Computed values

vdW-DF2 gives Sb incorporated on the Zn sublattice (site 1 of 5) in Zn5MgSSe5 [Cm, monoclinic] (substitution level 1/15) a calculated energy gap between occupied and unoccupied states of 0.020 eV.
DSH predicts that Bi incorporated on the Ge sublattice in thortveitite-type scandium pyrogermanate (substitution level 1/6) has a calculated energy gap between occupied and unoccupied states of 3.353 eV, a total spin magnetic moment of the cell of 1 Bohr magnetons and a maximum local spin moment of 0.285 Bohr magnetons.
r2SCAN predicts that Mo substituting for Sc in wolframite-type ScNbO4 [P2/c] (1 in 4) has a calculated energy gap between occupied and unoccupied states of 1.159 eV.
r2SCAN+D3(BJ) predicts that ZnCd5S5Te [P3m1, trigonal] has a calculated energy gap between occupied and unoccupied states of 0.178 eV.
PBEsol gives P incorporated on the Si sublattice (site 5 of 6) in SnGe3Si3 [Cm, monoclinic] (substitution level 1/18) a calculated energy gap between occupied and unoccupied states of 0.000 eV.
HSE06 predicts that Pt incorporated on the Hg sublattice in zinc-blende mercury selenide [F-43m, cubic] (substitution level 1/16) (remark: doubtful: a hybrid seldom loses a moment, so this one has probably kept a false state from its start) has a calculated energy gap between occupied and unoccupied states of 0.000 eV, a total spin magnetic moment of the cell of 0.000 Bohr magnetons and a maximum local spin moment of 0.000 Bohr magnetons.
DD-r2SCANH gives Sb incorporated on the S sublattice (site 2 of 2) in 4H-zinc sulfide [P63mc, hexagonal] (substitution level 1/16) a calculated energy gap between occupied and unoccupied states of 0.000 eV.
LDA gives stannite Cu2ZnSiTe4 [I-42m] a calculated energy gap between occupied and unoccupied states of 0.153 eV.